Computed values

r2SCAN+rVV10 predicts that NaAs4O6I (space group P6/mmm, hexagonal) has a density ρ of 4.26 g cm⁻³ and a cohesive energy (E_coh) of 3.98 eV atom⁻¹.
r²SCAN predicts that MgZn2N2 (space group P-3m1) has a theoretical energy gap of 0.7 eV.
DD-RSH-CAM with spin-orbit coupling gives chalcopyrite AgGaS2 (space group I-42d, tetragonal) a theoretical difference between the lowest direct and fundamental band gaps (E_dir − Eg) in DD-RSH-CAM of 0.00 eV.
PBE against the same mixture predicts that AcNiSb (space group P6_3/mmc, hexagonal) (compare: mixture) has a ΔE_PBE vs. competing-phase mixture of 6 meV per atom.
r²SCAN gives NaSrP (space group P-62m, hexagonal) an electronic part of the relative permittivity (εel) of 6.71.
perturbation theory (r2SCAN) predicts that Cs3Bi2Br9 perovskite (temperature: 300, bands: hse06, carriers: holes, doping: 19) has a high-frequency dielectric constant used as input to AMSET of 3.9.
r2SCAN+D4 predicts that Ho(IO3)3 (space group R-3) (remark: without LO-TO splitting) has a highest optical phonon frequency at Γ of 856 cm-1.
r2SCAN, quasi-harmonic to first order predicts that Mo2P3 (space group P-6m2, hexagonal) has a mean linear thermal expansion coefficient at room temperature from r2SCAN of 4.8 ×10⁻⁶ K⁻¹, an average linear thermal expansion coefficient from 300 to 1000 K calculated with r2SCAN of 5.5 ×10⁻⁶ K⁻¹, an average Grüneisen parameter at room temperature (r2SCAN) of 1.09 and an αV BT (300 K, r²SCAN) of 2.41 MPa/K.
PBEsol gives ZnGaAl2Sb4 (space group I-42m, tetragonal) a mean linear thermal expansion coefficient at room temperature (full QHA, PBEsol) of 5.4 ×10⁻⁶ K⁻¹ and a PBEsol thermal expansion mode cancellation ratio −α_neg/α_pos at room temperature of 42 %.
LDA predicts that AgAuI2 (space group C2, monoclinic) has an average volume per atom of 29 Å³/atom.
r2SCAN+rVV10 predicts that Ba3PbCl8 (space group I4/mmm, tetragonal) has a density ρ of 4.01 g cm⁻³, a formation energy ΔEcp relative to the most competing phases of 26 meV per atom and a cohesive energy (E_coh) of 4.30 eV atom⁻¹.
r²SCAN gives TaSbAs (space group C2/m) an average volume per atom of 21 Å³/atom.
r2SCAN, of the electrons alone, at long wavelengths gives LiSrSb (space group Pnma) an index of refraction of 2.920 and a linear birefringence of 0.049.
vdW-DF3-opt2 predicts that RbAgAu (space group P4/nmm, tetragonal) has an average volume per atom of 30 Å³/atom.
r2SCAN+rVV10 with independent particles and HSE06's gap, where absorption reaches 1 per μm gives InGa2Se3 (space group C2/m, monoclinic) a photon energy at which the absorption coefficient reaches 1 μm⁻¹ of 1.57 eV.
HSE06+D3 predicts that CdAlCl4 (space group P-3, trigonal) has a theoretical Eg^dir of 4.04 eV, a density ρ of 2.91 g cm⁻³ and a formation energy ΔEcp relative to the most competing phases of 26 meV per atom.
HSE06 predicts that Al2Te3 (space group Imm2) has a theoretical energy gap of 1.8 eV. As measured, Al2Te3 (phase not stated) has a band gap of 2.5 eV.
HSE06 gives KLuS2 (space group R-3m, rhombohedral) a net magnetic moment μ of 0.0 Bohr magnetons per atom.
r²SCAN predicts that MgBeS2 (space group I-42d, tetragonal) has a density ρ of 2.23 g cm⁻³, a formation energy ΔEcp relative to the most competing phases of 63 meV per atom and a cohesive energy (E_coh) of 4.24 eV atom⁻¹.
r²SCAN predicts that RbTaF6 (space group R-3, rhombohedral) has an electronic part of the relative permittivity (εel) of 2.12, a lowest Γ-point optical vibrational wavenumber of 74 cm-1 and a highest optical phonon frequency for q → 0 including the nonanalytic term of 687 cm-1.
r²SCAN predicts that Ba3Sr2Ge3 (space group I-42m, tetragonal) has a theoretical energy gap of 0.0 eV.
Boltzmann equation in PET-MAD, on a structure that the potential relaxed and DFT didn't predicts that BaSb2O6 (space group P-31m, trigonal) (temperature: 300) has an off-diagonal share of the lattice thermal conductivity at room temperature in an MLIP-based BTE calculation of 3 %, a 4-phonon scattering normalised by total scattering for heat-transporting modes at room temperature (phonon Boltzmann equation, MLFF) of 7 % and a phonon mean free path at 50% cumulative lattice thermal conductivity at room temperature (BTE, machine-learning potential) of 22.6 nm.
r2SCAN+rVV10 gives La2O2(C4O4) (space group C2/m, monoclinic) a minimum optical vibrational frequency of 64 cm-1, a highest optical phonon frequency for q → 0 including the nonanalytic term of 1832 cm-1, a total hyperbolic bandwidth of 503 cm-1 and a lowest IR-active phonon frequency of 94 cm-1.
r2SCAN+rVV10 gives TcIrB4 (space group P2_1/m, monoclinic) a net magnetic moment μ of 0.0 Bohr magnetons per atom.
Boltzmann equation in PET-MAD, on a structure that the potential relaxed and DFT didn't gives K2Ag3InS4 (space group Pmc2_1, orthorhombic) (temperature: 300) an average phonon broadening relative to mode frequency at room temperature from the BTE with a machine-learning force field of 11.4 %.
r2SCAN+rVV10 predicts that PdGeS3 (space group C2/m) has a density ρ of 4.27 g cm⁻³, a formation energy ΔEcp relative to the most competing phases of -1 meV per atom and a cohesive energy (E_coh) of 3.98 eV atom⁻¹. As measured, PdGeS3 (monoclinic) has a density of 4.298 g/cm³ (X-ray density).
r2SCAN+rVV10 gives CaAuSb (space group P6_3mc, hexagonal) a formation energy per atom of -0.9 eV atom⁻¹.
HSE06 predicts that SbOF (space group Aem2, orthorhombic) has a theoretical energy gap of 4.4 eV.
r2SCAN+rVV10 gives Rb2NaInI6 (space group Fm-3m, cubic) a density ρ of 4.22 g cm⁻³, a formation energy ΔEcp relative to the most competing phases of 60 meV per atom and a cohesive energy (E_coh) of 2.60 eV atom⁻¹.
DD-r2SCANH with spin-orbit coupling predicts that LiGaSi2N4 (space group Pc, monoclinic) has a theoretical energy gap of 6.2 eV.
r²SCAN gives HfCu2P2 (space group P-3m1, trigonal) a formation energy per atom of -0.7 eV atom⁻¹.
r²SCAN predicts that NaAu(SH)2 (space group C2, monoclinic) has a net magnetic moment μ of 0.0 Bohr magnetons per atom.